Simulation summary

The (001) surface of NiRh3Al5O (I-4m2) (no spin) was studied in DFT (r2SCAN), where its surface energy σ equals 1.9 J/m².

Within r²SCAN+D4, the (001) surface plane of Ta3Se2 (I4/mmm, #139) is found to have a surface energy σ of 0.2 J/m².

The (20-1) surface plane of manganese disilicide (C2/m, #12) (spin-restricted) was studied in DFT (r2SCAN), where its surface energy σ equals 2.1 J/m².

The (013) surface of Sc3CoSb2 (Pnma) was studied in DFT (r2SCAN), where its surface energy σ equals 1.0 J/m².

Within DFT (r2SCAN), the (013) surface plane of ScWOs (Imma, #74) is found to have a surface energy σ of 2.7 J/m².

The (010) surface plane of TaPt3 (Pmmn, #59) was studied in DFT (r2SCAN), where its surface energy σ equals 2.0 J/m².

Within r²SCAN+rVV10, the (101) surface plane of Y5GaTe5 (C2/m, #12) is found to have a surface energy σ of 0.7 J/m².

Within DFT (r2SCAN), the (01-15) surface plane of Li4Ca2Si2S3 (R-3m, #166) is found to have a surface energy σ of 0.6 J/m².

The (101) surface of LaCu3Se3 (Pnma) was studied in r²SCAN+rVV10, where its surface energy σ equals 0.7 J/m².

The (20-21) surface plane of CaPd2B (P6222, #180) was studied in DFT (r2SCAN), where its surface energy σ equals 1.3 J/m².

Within DFT (LDA), the (10-17) surface of O3-NaTiO2 (R-3m) is found to have a surface energy σ of 1.0 J/m².

The (102) surface plane of Ca2PbSnTe4 (P4/mmm, #123) was studied in r²SCAN+rVV10, where its surface energy σ equals 0.5 J/m².

The (100) surface of Mg10Ni3O16 (C2/m) (no spin) was studied in DFT (r2SCAN), where its surface energy σ equals 2.0 J/m².

Within DFT (r2SCAN), the (111) surface plane of TaNbO4 (P21, #4) (remark: may be polar) is found to have a surface energy σ of 1.3 J/m².

Within DFT (r2SCAN), the (001) surface plane of Hf3CoSi3 (C2/m, #12) is found to have a surface energy σ of 1.9 J/m².

The (001) surface plane of ScHfSb (P4/nmm, #129) was studied in DFT (r2SCAN), where its surface energy σ equals 0.8 J/m².